HSE06 gives interstitial Ru in α-Al2O3 (R-3c) (charge +1, spin 1/2, about Ci symmetry, nucleus: Ru with 6 O at 2.08 to 2.23 Å and 2 Al at 2.23 to 2.24 Å, part of the defect and with the most spin) (remark: transition-metal guests' couplings missed their lab check; the orbital term is left out, and may be large) a principal ¹⁰¹Ru hyperfine value (smallest in size) of -25.5 MHz, a principal ¹⁰¹Ru hyperfine value (middle in size) of 71.3 MHz, a principal ¹⁰¹Ru hyperfine value (largest in size) of 81.6 MHz and a core-polarization part of the isotropic ¹⁰¹Ru hyperfine coupling of 20.9 MHz.